Calculated properties

phonons alone in r2SCAN, at 300 K gives In12PtLa4 in Im-3m a mean free path of electrons at 300 K in r2SCAN of 10.6 nm.